We ran r2SCAN with spin–orbit coupling on electron transport in CaBaAs2 (P-62m, no. 189) (remark: The undoped crystal's own electrons and holes change the coefficient by 10 μV/K or more up to 10¹⁸ per cm³ at 300 K, up to 10¹⁹ at 600 K and up to 10²⁰ at 900 K, and the second set's often at heavier doping and lower temperature too. Those values hang on the gap, and on giving electrons and holes the same relaxation time. r2SCAN usually makes a gap too narrow. HSE06 gives these bands a gap of 0.46 eV) and found that its Seebeck coefficient (1e+18 cm⁻³ doping, 900 K) is -172 μV K⁻¹, its Seebeck coefficient (1e+19 cm⁻³ doping, 900 K) is -183 μV K⁻¹, its Seebeck coefficient (1e+20 cm⁻³ doping, 900 K) is -206 μV K⁻¹ and its Seebeck coefficient (1e+21 cm⁻³ doping, 900 K) is -53 μV K⁻¹.